Calculated properties

AlN, S-Be pair (S_N–Be_Al), charge +1, spin 1/2, about Cs symmetry, nucleus: N with 4 Al at 1.89 to 1.90 Å, 2.89 Å from the atom with the most spin, mean of 2 alike
functional: HSE06
¹⁴N Fermi contact hyperfine constant: 3.70 MHz
dipolar hyperfine coupling T of ¹⁴N (A∥ = A_iso + 2T): 2.60 MHz
quadrupolar coupling constant CQ for nitrogen-14: 0.24 MHz
electric field gradient asymmetry parameter: 0.36
site spin magnetisation (Voronoi-cell integration): 0.045 electrons
net s-electron spin within the atom's projector augmented-wave sphere: 0.002 electrons

c-BN, vacancy-O pair (v_B–O_N), charge 0, spin 1, about C3v symmetry, nucleus: N with 4 B at 1.56 to 1.58 Å, 2.46 Å from the atom with the most spin, mean of 3 alike
functional: HSE06
¹⁴N Fermi contact hyperfine constant: 2.85 MHz
dipolar hyperfine coupling T of ¹⁴N (A∥ = A_iso + 2T): 1.04 MHz
quadrupolar coupling constant CQ for nitrogen-14: 0.10 MHz
site spin magnetisation (Voronoi-cell integration): 0.031 electrons
net s-electron spin within the atom's projector augmented-wave sphere: 0.002 electrons
p contribution to the site's PAW-sphere spin magnetisation: 0.024 electrons

GaN, Mo incorporated on the Ga sublattice, charge +2, spin 1/2, about Cs symmetry, nucleus: N with 1 Mo at 1.93 Å and 3 Ga at 2.03 Å, 1.93 Å from the atom with the most spin
functional: DD-PBE0 on HSE06 geometries
¹⁴N Fermi contact hyperfine constant: -2.31 MHz
dipolar hyperfine coupling T of ¹⁴N (A∥ = A_iso + 2T): 2.69 MHz
quadrupolar coupling constant CQ for nitrogen-14: 0.71 MHz
site spin magnetisation (Voronoi-cell integration): 0.044 electrons